At the r2SCAN ΔSCF level, a pair made of a nitrogen-for-oxygen substitution and a carbon-for-oxygen substitution in quartz (SiO2) in #154 (charge +1, atom: C with 1 N at 1.33 Å and 2 Si at 1.94 to 1.96 Å, part of the defect) (remark: such values missed their lab check; less sure, as charge may have moved towards the hole) shows a ΔEB(C 1s) relative to C_Si (q = 0) of -4.70 eV and a core-hole screening contribution to the C 1s binding-energy shift with respect to substitutional C_Si with charge 0 of -1.35 eV. According to RPBE ΔSCF on r2SCAN+rVV10 geometries, a C atom (bonded to 2 O) of intact adsorbed CO2 on 0.25 ML O(hcp)/Ru(0001)-(2×2) (areal coverage of 0.99 per square nanometer) (remark: not checked against measurements) has a C 1s binding energy shift relative to C bonded to 2 O in gas-phase CO2, with the work function of the adsorbate-free surface added of -3.20 eV. At the r2SCAN ΔSCF on r2SCAN+rVV10 geometries level, a C atom (in C4HF5, which has no bond to the surface; bonded to H and 2 C) of reacted hexafluorobutadiene (split into C4HF5 (with H from the slab, with no bond to the surface) and HF (with H from the slab, with no bond to the surface)) on TiN(111) slab capped by a complete O plane in place of the next N plane, with one O–H bond per three capping O atoms (areal coverage of 1.08 per square nanometer) (remark: not checked against measurements; an idealized termination; other products may be lower; a charge-transfer final state, so the main line may lie higher) shows a core-level C 1s binding-energy shift (relative to C bonded to 2 C and F in gaseous C4F6, after adding the adsorbate-free surface's work function) of -5.68 eV and a final-state (screening) part of the C 1s shift (relative to C bonded to 2 C and F in gaseous C4F6, after adding the adsorbate-free surface's work function) of -1.48 eV. According to HSE06 ΔSCF on r2SCAN+rVV10 geometries, a C atom (in C2H5S; bonded to 3 H and C) of the adsorbed product of the step OH* + EtSH → SEt* + H2O on hydroxyl-covered anatase TiO2(001) with a terminal OH density of 4.7 × 10¹⁴ cm⁻² (areal coverage of 0.78 per square nanometer) (remark: not checked against measurements; the real surface's full reconstruction is left out; the product may have lower forms) has a C 1s ΔBE vs. C bonded to 3 H and C in EtSH gas of -1.06 eV. According to PBEsol ΔSCF on r2SCAN geometries, a vacancy of C next to a vacancy of C in 4H-SiC in P63mc (4H polytype, charge -2, on the C site with 4 Si at 1.89 Å, atom: C with 4 Si at 1.85 to 2.25 Å, 3.0 Å from the defect) (remark: such values missed their lab check) has a ΔEB(C 1s) relative to the same site in the perfect lattice of -1.17 eV and a C 1s core-level binding energy shift relative to the average over C sites in the perfect crystal of -1.20 eV. According to HSE06 ΔSCF on r2SCAN+rVV10 geometries, a C atom (in C2HF3O2; bonded to 2 O and C, and to Si of the surface) of reacted CF3COOH (inserted into a surface Si-Si bond) on Cl-terminated Si(100)-(2×1) (one Cl per dimer atom) (areal coverage of 0.85 per square nanometer) (remark: not checked against measurements; other products may be lower) has a C 1s binding energy shift relative to C bonded to 2 O and C in gas-phase CF3COOH of -3.39 eV. At the PBEsol ΔSCF on r2SCAN+rVV10 geometries level, a C atom (bonded to 3 C and Hf; one of 2 alike) of intact adsorbed Hf(MeCp)2Me(OMe) on hydroxylated monoclinic HfO2(-111), with 2.3 terminal OH and 2.3 bridging OH per nm² (coverage 0.76 per nm²) (remark: not checked against measurements) shows a core-level C 1s binding-energy shift (relative to C bonded to 3 C and Hf in gaseous Hf(MeCp)2Me(OMe)) of -0.33 eV. According to RPBE ΔSCF on r2SCAN+rVV10 geometries, a C atom (bonded to O, and to 3 Mo of the surface) of intact adsorbed CO on bare Mo(110) slab (areal coverage of 0.89 per square nanometer) (remark: not checked against measurements) has a C 1s binding energy shift relative to C bonded to O in gas-phase CO (work function of the adsorbate-free surface added) of -7.08 eV. According to r2SCAN ΔSCF on r2SCAN+rVV10 geometries, a C atom (in C7H9Ru; bonded to 2 H and 2 C) of the adsorbed product of the step N-H* + Ru(EtCp)2 → N-Ru(EtCp)* + EtCpH on β-Si3N4(0001) slab terminated by 6.0 NH2 and 6.0 NH per square nanometer of surface (areal coverage of 0.67 per square nanometer) (remark: not checked against measurements; the product may have lower forms) has a core-level C 1s binding-energy shift (relative to C bonded to 2 H and 2 C in gaseous Ru(EtCp)2) of -1.06 eV, an initial-state part of the C 1s shift (relative to C bonded to 2 H and 2 C in gaseous Ru(EtCp)2) of -0.29 eV and a final-state (screening) part of the C 1s shift (relative to C bonded to 2 H and 2 C in gaseous Ru(EtCp)2) of -0.77 eV. At the r2SCAN ΔSCF on r2SCAN+rVV10 geometries level, a C atom (in C6H18N3Si; bonded to 3 H and N; one of 6 alike) of reacted SiH(NMe2)3 (split into C6H18N3Si (on O) and H (on Ga)) on a-InGaZnO4 with OH coverage of 6.9 nm⁻² (areal coverage of 0.86 per square nanometer) (remark: not checked against measurements; one small patch, and a learned potential made the glass; the surface is metastable, as it has a lower form; other products may be lower) shows a C 1s core-level shift (CLS) referenced to C with 3 H and one N as bonded neighbors in the free tris(dimethylamino)silane (3DMAS) molecule of -0.37 eV, an initial-state contribution to ΔEB(C 1s), referenced to the C site with one N and 3 H neighbors in HSi[N(CH3)2]3(g) of 0.49 eV and a final-state (screening) part of the C 1s shift (relative to C bonded to 3 H and N in gaseous SiH(NMe2)3) of -0.86 eV. At the PBEsol ΔSCF on r2SCAN+rVV10 geometries level, a C atom (bonded to 3 H and C; one of 3 alike) of intact adsorbed AlEt3 on hydroxylated α-Al2O3(0001) surface with 15.3 bridging OH groups per nm² (areal coverage of 0.73 per square nanometer) (remark: not checked against measurements) shows a C 1s core-level shift with respect to C bound to 3 H and one C in gas-phase triethylaluminum of -1.74 eV. At the PBEsol ΔSCF on r2SCAN+rVV10 geometries level, a C atom (bonded to 3 H and C; one of 2 alike) of intact adsorbed iPrOH on bare RuAl(110) (coverage 1.00 per nm²) (remark: not checked against measurements) shows a core-level C 1s binding-energy shift (relative to C bonded to 3 H and C in gaseous iPrOH, after adding the adsorbate-free surface's work function) of -1.05 eV. At the RPBE ΔSCF on r2SCAN+rVV10 geometries level, a C atom (in C6H15O3Si; bonded to 2 H, O and C; C-O 1.42 Å, C-C 1.51 Å; one of 2 alike) of reacted Si(OEt)4 (split into C6H15O3Si (on Ir and O) and C2H5O (on Ir)) on Ir(111) surface with a 1/4 ML (2×2) oxygen overlayer in fcc hollow sites (areal coverage of 0.98 per square nanometer) (remark: not checked against measurements; other products may be lower) shows a core-level C 1s binding-energy shift (relative to C bonded to 2 H, O and C in gaseous Si(OEt)4, after adding the adsorbate-free surface's work function) of -0.83 eV. According to r2SCAN ΔSCF on r2SCAN+rVV10 geometries, a C atom (bonded to 3 H and N; one of 4 alike) of intact adsorbed SiMe2(NMe2)2 on bare, unpassivated (110) NiAl (areal coverage of 1.08 per square nanometer) (remark: not checked against measurements; the hole is probably overscreened in this small cell) has a vacuum-referenced C 1s binding-energy shift (work function of the adsorbate-free surface added) vs. gas-phase SiMe2(NMe2)2 (C bonded to 3 H and N) of -0.04 eV and a final-state (screening) part of the C 1s shift (relative to C bonded to 3 H and N in gaseous SiMe2(NMe2)2, after adding the adsorbate-free surface's work function) of -2.08 eV. At the HSE06 ΔSCF on r2SCAN geometries level, C on O's site next to Ge on Ga's site in beta-Ga2O3 in C2/m (charge +1, on the O site with 3 Ga at 1.84 to 1.94 Å and the Ga site with 4 O at 1.84 to 1.87 Å, atom: C with 1 O at 1.58 Å, 1 Ge at 1.91 Å and 2 Ga at 1.96 to 2.00 Å, part of the defect) (remark: such values missed their lab check) shows a C 1s core-level shift with respect to the carbon interstitial in the +4 charge state of -7.71 eV. At the r2SCAN ΔSCF on r2SCAN+rVV10 geometries level, a C atom (in C8H21N2Si; bonded to 3 H and C; one of 6 alike) of reacted SiH2(NHtBu)2 (split into C8H21N2Si (on Si and Ti) and H (on Si)) on clean (001)-oriented C54 TiSi2 surface (areal coverage of 0.64 per square nanometer) (remark: not checked against measurements; the thin slab distorts; the surface is metastable, as it has a lower form; other products may be lower; the hole is probably overscreened in this small cell) shows a core-level C 1s binding-energy shift (relative to C bonded to 3 H and C in gaseous SiH2(NHtBu)2, after adding the adsorbate-free surface's work function) of -1.11 eV and a final-state (screening) part of the C 1s shift (relative to C bonded to 3 H and C in gaseous SiH2(NHtBu)2, after adding the adsorbate-free surface's work function) of -1.83 eV.